{"formula": "surface reaction CH₄* → CH₃* + H* on CoAl (110), Al/Co-terminated, carrying 7.7 CH₃ per nm² beforehand", "case": "0.91 nm² of surface per periodic cell", "xc": "RPBE//rev-vdW-DF2", "remark": "the barrier may be too high, as the path starts above the reactants' lowest state; the program warned about an electronic state", "activation barrier from the adsorbed reactant [eV]": 2.00, "energy of the transition state relative to the gas-phase reactant [eV]": 2.07, "energy of the transition state less that on the clean surface, both relative to the gas [eV]": 1.09}
{"formula": "pristine (111) facet of Pd", "case": "ordered monolayer of the amine C12H27N (R-NH2 → RNH2*, R = dodecyl), packing density 4.36 molecules/nm², 2 per supercell", "xc": "optB88-vdW on rev-vdW-DF2 geometries", "remark": "this kind of calculation missed its lab check; r2SCAN+rVV10's magnetism here may be an artefact; such changes were mostly too negative; noisy by about 0.05 eV", "change in work function on coating [eV]": -2.99}
{"formula": "zinc-blende BN", "case": "Cu on B's site, charge -1, spin 1/2, about Cs symmetry, nucleus: B with 4 N at 1.51 to 1.59 Å, 2.57 Å from the atom with the most spin, mean of 2 alike", "xc": "HSE06", "quadrupole coupling eQVzz/h of ¹¹B [MHz]": -0.57, "field-gradient asymmetry η": 0.39, "net spin on the atom (in its Voronoi cell) [electrons]": 0.002, "net p spin on the atom (in its PAW sphere) [electrons]": -0.002}
{"formula": "PtAl2", "sg": "Fm-3m", "case": "fluorite-type structure, in shear on (111) along [-1-12], other stresses relaxed", "xc": "r2SCAN", "remark": "not checked against measurements; in r2SCAN an instability sets in before the peak", "engineering shear strain at the peak stress [%]": 11.8}
{"formula": "a shorted capacitor of tetragonal (P4mm) BaTiO3 (001) between Pt(001) electrodes", "case": "17 cation planes thick, ending in BaO, fcc Pt strained to fit the film, abrupt single-domain model, with Sr in place of all the outermost cations at its top interface", "xc": "TASK on r2SCAN+rVV10 geometries", "remark": "not checked against measurements", "difference between the polarities in the two interfaces' mean electron barrier (polarized up minus down) [eV]": -0.45}
{"formula": "C substituting for Si close to the interface of SiO₂ with the polar 4H-SiC surfaces", "case": "SiO₂/4H-SiC interface #2 (C-face, (0001̄)), 1.3 Å on the amorphous SiO₂ side, bonded to 4 O", "xc": "HSE06", "remark": "one site in one model; one charge is only metastable; this method missed its lab check", "transition level above valence band of 4H-SiC (+1/0) [eV]": -0.10, "transition level below conduction band of 4H-SiC (+1/0) [eV]": 3.23, "transition level above valence band of amorphous SiO2 (+1/0) [eV]": 2.20, "transition level below conduction band of amorphous SiO2 (+1/0) [eV]": 5.27}
{"formula": "β-Si₃N₄(0001) functionalized with NH₂ at 6.0/nm² and NH at 6.0/nm²", "case": "band of the wag of NH2 bonded to Hf and Si (mixed with the skeletal bend at Si bonded to four N; the lower in wavenumber of 2 such; one mode per cell) at the reacting site before the step N-H* + N-Hf(NH2)3* → (N)2Hf(NH2)2* + NH3 (earlier: HfCl4 binds at N-H and loses Cl as HCl, then NH3 replaces the grafted group's Cl with NH2, releasing HCl (three times)), cell covering 1.5 square nanometres", "xc": "PBEsol", "remark": "not checked against measurements; less sure, as it couples to atoms that were held", "infrared intensity (per cell, field normal to the surface) [km/mol]": 3.2}
{"formula": "WC", "sg": "P6̄m2", "case": "vacancy-mediated migration of yttrium, W-substitutional, in a pair with V_W, rich limits at Δμ_i = 0 or zero vacancy formation energy, whichever is reached first, without other compounds", "xc": "r2SCAN", "remark": "this method missed its lab check; may not be converged with the cell's size; diffusion in real samples may be far faster", "activation energy of diffusion with equilibrium vacancies (W-rich) [eV]": 9.30, "activation energy of diffusion with equilibrium vacancies (C-rich) [eV]": 8.83}